{"formula": "reaction Ru(Me-amd)2* → Ru(CH3NC(CH2)NCH3)(Me-amd)* + H* on Ru(10-11)", "case": "Me-amd: N,N'-dimethylacetamidinate", "xc": "rev-vdW-DF2", "C–H distance in the transition state, breaking bond [Å]": 1.42, "magnitude of the TS imaginary frequency with the slab atoms held fixed [cm-1]": 693, "total net Bader charge of the adsorbed species in the TS geometry [e]": -0.77, "ZPE correction to Ea,fwd [eV]": -0.13}
{"formula": "CHNH2(a) → CNH2(a) + H(a) on CoAl(110)-Al/Co", "xc": "rev-vdW-DF2", "remark": "the saddle is mainly another motion than the bond's breaking", "C–H distance in the transition state, breaking bond [Å]": 1.15, "magnitude of the TS imaginary frequency with the slab atoms held fixed [cm-1]": 223, "total net Bader charge of the adsorbed species in the TS geometry [e]": -0.69, "ZPE correction to Ea,fwd [eV]": -0.07}
{"formula": "elementary step cyclo[CCCH2CH2CHCHCH2CH]* → cyclo[CCCH2CH2CCHCH2CH]* + H* on the Rh(211) surface", "xc": "rev-vdW-DF2", "C–H distance in the transition state, breaking bond [Å]": 1.72, "magnitude of the TS imaginary frequency with the slab atoms held fixed [cm-1]": 760, "total net Bader charge of the adsorbed species in the TS geometry [e]": -0.50, "ZPE correction to Ea,fwd [eV]": -0.20}
{"formula": "dissociation of adsorbed CH3C(CH2)OH into adsorbed CH2C(CH2)OH and H on Cu(111)", "xc": "rev-vdW-DF2", "C–H distance in the transition state, breaking bond [Å]": 1.69, "magnitude of the TS imaginary frequency with the slab atoms held fixed [cm-1]": 1034, "total net Bader charge of the adsorbed species in the TS geometry [e]": -0.18, "ZPE correction to Ea,fwd [eV]": -0.19}
{"formula": "dissociation of adsorbed OCHCHCO into adsorbed OCCHCO and H on Co(0001)", "xc": "rev-vdW-DF2", "C–H distance in the transition state, breaking bond [Å]": 1.54, "magnitude of the TS imaginary frequency with the slab atoms held fixed [cm-1]": 733, "total net Bader charge of the adsorbed species in the TS geometry [e]": -1.22, "ZPE correction to Ea,fwd [eV]": -0.16}
{"formula": "cleavage of hydrogen from surface-bound CH3C(CH2)CH3, with CH3C(CH2)CH2 and H both staying adsorbed, on RuAl(100) terminated by aluminum", "xc": "rev-vdW-DF2", "C–H distance in the transition state, breaking bond [Å]": 1.70, "magnitude of the TS imaginary frequency with the slab atoms held fixed [cm-1]": 698, "total net Bader charge of the adsorbed species in the TS geometry [e]": -1.50, "ZPE correction to Ea,fwd [eV]": -0.13}
{"formula": "the reaction CH3NCH2* → CH3NCH* + H* on N-terminated ε-TaN(10-11)", "xc": "rev-vdW-DF2", "C–H distance in the transition state, breaking bond [Å]": 1.70, "magnitude of the TS imaginary frequency with the slab atoms held fixed [cm-1]": 735, "total net Bader charge of the adsorbed species in the TS geometry [e]": -1.17, "ZPE correction to Ea,fwd [eV]": -0.12}
{"formula": "the reaction CH3CHCH* → CH2CHCH* + H* on Al/Rh-terminated RhAl(110)", "xc": "rev-vdW-DF2", "C–H distance in the transition state, breaking bond [Å]": 1.59, "magnitude of the TS imaginary frequency with the slab atoms held fixed [cm-1]": 800, "total net Bader charge of the adsorbed species in the TS geometry [e]": -0.94, "ZPE correction to Ea,fwd [eV]": -0.13}